MS-PBEl predicts that AlPS3Se (space group P1) (-0.8% biaxial strain parallel to (001)) has a volume of 25.1 Å^3/atom.
LDA predicts that TiAg2 (space group P4/nmm) has a volume of 16.0 Å^3/atom.
r²SCAN predicts that K2SeS (space group P63mc) (+1.5% biaxial strain parallel to (0001)) has a volume of 32.6 Å^3/atom.
SG4 gives VP2 (space group C2/m) a volume of 13.1 Å^3/atom.